When CuI (F-43m) at ambient pressure is measured, the band gap is 3.1 eV (approximate value). Calculations on zinc blende CuI (under an applied pressure of 2 GPa) with HSE06 yield a computed band-gap energy of 2.78 eV. Calculations on Al3GaP4 (P-43m) (-1.6% biaxial strain in the (111) plane) with PBEsol yield a computed minimum direct band gap of 1.343 eV. With PBE+D3(BJ), we obtain for TaSnS4 (P-6m2) an average volume per atom of 20.3 A^3/atom. With revPBE, we obtain for SnSi2Ge3 (C222) an enthalpy of formation of 0.07 eV/atom. Calculations on a 2D sheet of WSeTe (biaxial strain ε_∥ = +4.5%) with r²SCAN (remark: doubtful) yield an ionization energy of 4.69 eV. With HSE06@PBE, we obtain for Cs2AgBiIBr5 (I4mm) (under an applied pressure of 6 GPa) a computed band-gap energy of 1.49 eV. Calculations on Ge5SiN8 (F-43m) (+1.5% uniaxial deformation along [111]) with PBEsol (remark: doubtful) yield a hole effective mass (harmonic mean over directions) of 0.698 m₀. With HSE06, we obtain for RbLiBa2Cl6 (P4/mmm) (at 3 GPa) a computed minimum direct band gap of 5.046 eV. Calculations on a 2D sheet of Si3C5 (biaxial strain ε_∥ = +1.6%) with PBEsol yield a computed band-gap energy of 0.71 eV. Calculations on In8P7As (Fmm2) with PET-OMat-S (machine-learned potential) yield an average volume per atom of 26.8 A^3/atom. With LDA, we obtain for LaScAl2O6 (I-42m) (remark: doubtful: it includes the strain energy of another functional's geometry) an enthalpy of formation of -3.53 eV/atom. With PBE, we obtain for YNi4Si2 (P42/mnm) a computed E_CBM − E_VBM over the mesh k-points only (may exceed the true E_g, taken as 0 if below 0.1 eV) of 0.00 eV. Calculations on SnGeF8 (C2/m) (+2% strain along the [010] axis, no transverse cell relaxation) with PBE+D3(BJ) yield an energy relative to the unstrained structure of 3.750 meV/atom and an applied uniaxial stress (σ > 0 for tension) of 4.423 GPa. With PET-OMat-S+D3(BJ) (machine-learned potential), we obtain for WSSe (P-6m2) an average volume per atom of 18.8 A^3/atom. Calculations on HgZnSTe (P3m1) (under an applied pressure of 6 GPa) with PBEsol yield a ΔV/V of -9.388 %. As measured, Fe (Im-3m) has an ordered moment of 2.175 μB (α, for Fe, 300 K, spin moment). With WC, we obtain for bcc Fe (Im-3m) an electronic density of states near the Fermi level (within about 0.2 eV) of 0.979 states/eV per atom, a ⟨v_F⟩ of 3.971 10⁵ m/s, a spin polarisation near the Fermi level of 46.44 % and a largest local magnetic moment (spin contribution) of 2.204 μB. Calculations on Al4Se3S (P3m1) (+1% uniaxial strain along [11-20]) with r²SCAN+D3(BJ)-ATM yield an average volume per atom of 24.4 A^3/atom. With SevenNet-l3i5+D3(BJ) (machine-learned potential), we obtain for cinnabar-type HgSe (P3221) ((0001)-plane biaxial strain: +1%) an energy relative to the unstrained structure of 0.533 meV/atom and a mean in-plane stress σ_∥ (positive = tensile) of 0.320 GPa. Calculations on Ge5Si (P-3m1) with r²SCAN yield a B_0 of 76 GPa. Calculations on Zn5Si (R32) with PBE yield an electronic density of states near the Fermi level (within about 0.2 eV) of 0.241 states/eV per atom. With SevenNet-l3i5 (machine-learned potential), we obtain for ZrSi7C8 (P3m1) a lowest optical-branch frequency at the BZ center (negative for an imaginary mode) of 40.01 cm^-1. Calculations on FeAsS (P21/c) (sheared by +2.25% between the [100] and [010] axes) with PBE yield a CBM effective mass of 2.79 m₀. With PBE, we obtain for InGaAlSb3 (P3m1) a density of 4.954 g/cm³, a mean nearest-neighbour distance of 2.720 Å, an a of 4.500 Å, a length of lattice vector c of 11.03 Å and a mean distance between the antimony site and the 4 closest atoms of 2.757 Å. With r²SCAN, we obtain for BaPtSb (P-6m2) (remark: doubtful) a ⟨v_F⟩ of 4.695 10⁵ m/s. With HSE06, we obtain for Hf2ZrSe6 (P-31m) a computed band-gap energy of 0.84 eV. Measurements on unstrained Si3N4 (c (cubic), Fd-3m) find a band gap of 4.8 eV. Calculations on β-Si3N4 ((0001)-plane biaxial strain: +0.75%) with HSE06@PBE yield a computed minimum direct band gap of 6.093 eV. With RPBE+D3, we obtain for GaAl2Sb3 (P3m1) (+2.4% uniaxial deformation along [0001]) a computed band-gap energy of 0.41 eV. Calculations on CaEuTi2O6 (I-42m) with LDA yield a density of 5.815 g/cm³, a mean nearest-neighbour distance of 2.029 Å, an a of 5.321 Å, a length of lattice vector c of 7.742 Å and a mean distance between the calcium site and the 12 closest atoms of 2.697 Å. With r²SCAN, we obtain for MgSiO3 (Cm) a CBM effective mass of 0.45 m₀. In the lab, CrP (Pnma) shows a formation enthalpy of -106.7 kJ/mol (298 K). With PBE, we obtain for CrP (P63/mmc) an enthalpy of formation of -0.52 eV/atom. With PBE, we obtain for Li2NiTiS4 (P2/m) an electronic density of states near the Fermi level (within about 0.2 eV) of 0.516 states/eV per atom, a spin polarisation near the Fermi level of -22.59 % and a largest local magnetic moment (spin contribution) of 0.356 μB. Calculations on W2Mo2S7Se (P3m1) with HSE06@PBE yield a computed band-gap energy of 1.28 eV.